- Pb2STe (R-3m): DFT-PBEsol formation energy from the elements -0.44 eV atom⁻¹
- W2Se3Te (C2/m): PBE+D3(BJ) formation energy from the elements -0.42 eV atom⁻¹
- hafnium zirconate (P21): DFT-PBEsol formation energy from the elements -3.61 eV atom⁻¹
- Pb2MgMoO6 (I4/m): r²SCAN+rVV10 formation energy from the elements -2.04 eV atom⁻¹
- Mn2Fe2Co (Cm): DFT-PBEsol formation energy from the elements 0.02 eV atom⁻¹
- NbWTe4 (Cm): MACE-MPA-0 (machine-learned potential) (remark: doubtful: it includes the strain energy of another functional's geometry) formation energy from the elements -0.25 eV atom⁻¹
- Hf4ZrSc3Si4Ge4 (Cm): RPBE (remark: doubtful: it includes the strain energy of another functional's geometry) formation energy from the elements -0.71 eV atom⁻¹
- ZnCd2Hg3S3Te3 (Cm): DFT-PBEsol formation energy from the elements -0.30 eV atom⁻¹
- SnPb2GeSe4 (P4/mmm): DFT-PBEsol formation energy from the elements -0.39 eV atom⁻¹
- GST-124 (R3m): DFT-r2SCAN (remark: doubtful: it includes the strain energy of another functional's geometry) formation energy from the elements -0.09 eV atom⁻¹; vs measured: GeSb2Te4 (layered tetradymite-like, R-3m): formation enthalpy = -0.1172 eV/atom (298 K, silver-saturated, extrapolated from 455-505 K, EMF of galvanic cells)
- TiSiC2 (P3m1): DFT-PBE (remark: doubtful: it includes the strain energy of another functional's geometry) formation energy from the elements -0.12 eV atom⁻¹
- YAl2Ge2 (P-3m1): DFT (LDA) (remark: doubtful: it includes the strain energy of another functional's geometry) formation energy from the elements -0.48 eV atom⁻¹